According to B3LYP-D4/C-PCM, the first transition state in the aqueous oxidation of the Si-Si bond of SiH2(OH)-SiH2CH3 (a cluster model of carbon-doped silicon) by HO2⁻ (3 further explicit waters, etchant at 1 mol/L, multistep oxidation; at this point: Si-O forms) has an internuclear distance of the scissile Si–Si bond to the leaving group of 2.343 Å, a modulus of the imaginary frequency ωi of 64 cm-1, a silicon–oxygen separation along the forming bond of 2.271 Å and an angle of the bond being formed to the leaving-group bond of 81 degrees.

At the B3LYP-D4/C-PCM level, the first intermediate in the aqueous cleavage of the Si-Si bond of Si(SiH3)F2-SiH3 (a cluster model of silicon) by water (helped by HF) (3 further explicit waters, etchant at 1 mol/L, associative path; at this point: adduct) shows an internuclear distance of the scissile Si–Si bond to the leaving group of 2.355 Å, a Si-O bond length (entering group) of 1.713 Å and an angle of the new bond relative to the bond to the leaving group of 118 degrees.

According to B3LYP-D4/C-PCM, aqueous SiF2-Si on an edge of a ten-atom cage cut from silicon and capped with H, as on a (100) face (before any attack on the bond shown by the dash) has an internuclear distance of the scissile Si–Si bond to the leaving group of 2.346 Å.

At the B3LYP-D4/C-PCM level, the third transition state in the aqueous cleavage of the Si-Si bond of SiH3-SiH3 (a cluster model of silicon) by HO2⁻ (keeping its O-O bond) (3 further explicit waters, etchant at 1 mol/L, associative path; at this point: 2 H transfers) shows an internuclear distance of the scissile Si–Si bond to the leaving group of 4.035 Å and a modulus of the imaginary frequency ωi of 1181 cm-1.